First-principles data

gaseous PdCl2(PMe3)⁻ (doublet, anion of: dichloro(trimethylphosphine)palladium) was studied in ωB97X-D3(BJ), where its shortest Pd-Cl distance (center to ligand) equals 2.396 Å, its longest Pd-Cl distance (center to ligand) equals 2.418 Å, its Pd-P distance equals 2.252 Å, its Cl-Pd-Cl angle equals 161 degrees, its smallest Cl-Pd-P angle equals 94 degrees and its largest Cl-Pd-P angle equals 105 degrees.